According to HSE06 (partly with r2SCAN force constants) + T-matrix and Boltzmann transport, the Br_C defect in cubic diamond (C) (defect charge +1, concentration 1e20 cm⁻³, carrier-phonon scattering not included) (remark: the same calculation in r2SCAN missed its lab check on dopants that give free carriers; from a small supercell, whose images affect the defect strongly; the force constants are rough) has a ⟨τ_ph-def⁻¹⟩ at 4 THz (IFC perturbation only) of 1.9 ns⁻¹, a ⟨τ_ph-def⁻¹⟩ at 6 THz (IFC perturbation only) of 13 ns⁻¹, a ⟨τ_ph-def⁻¹⟩ at 8 THz (IFC perturbation only) of 65 ns⁻¹, a ⟨τ_ph-def⁻¹⟩ at 12 THz (IFC perturbation only) of 270 ns⁻¹, a ⟨τ_ph-def⁻¹⟩ at 16 THz (IFC perturbation only) of 130 ns⁻¹ and a ⟨τ_ph-def⁻¹⟩ at 24 THz (IFC perturbation only) of 120 ns⁻¹.

According to HSE06 (partly with r2SCAN force constants) + T-matrix and Boltzmann transport, C on Ga's site in zinc-blende GaAs (F-43m) (charge -1, no free-carrier scattering, 1e20 defects/cm³) (remark: the same calculation in r2SCAN missed its lab check on dopants that give free carriers; the defect's scattering is probably a little low; from a small supercell, whose images affect the defect strongly; the force constants are rough) has a ⟨τ_ph-def⁻¹⟩ at 0.5 THz (IFC perturbation only) of 0.12 ns⁻¹, a ⟨τ_ph-def⁻¹⟩ at 1 THz (IFC perturbation only) of 2.6 ns⁻¹, a ⟨τ_ph-def⁻¹⟩ at 1.5 THz (IFC perturbation only) of 23 ns⁻¹, a ⟨τ_ph-def⁻¹⟩ at 2 THz (IFC perturbation only) of 64 ns⁻¹, a ⟨τ_ph-def⁻¹⟩ at 3 THz (IFC perturbation only) of 23 ns⁻¹ and a ⟨τ_ph-def⁻¹⟩ at 4 THz (IFC perturbation only) of 65 ns⁻¹.